Computed values

formula & symmetry & case & method & net spin on all the La atoms [electrons] & net spin on all the O atoms [electrons] & net spin on all the Zr atoms [electrons] \\
\hline
hexagonal La$_{2}$O$_{3}$ & P-3m1 & substitutional zirconium impurity at the lanthanum site neighboring the oxygen vacancy, charge +2, spin 1/2, on the O site with 4 La at a mean 2.39 Å, about C3v symmetry & PBEsol on HSE06 geometries & 0.64 & 0.29 & 0.07 \\